DFT results

Calculations on trigonal GaScN2 in P3m1 (fixed GaAlN2 cell) with DFT-PBE yield a computed minimum direct band gap of 3.056 eV.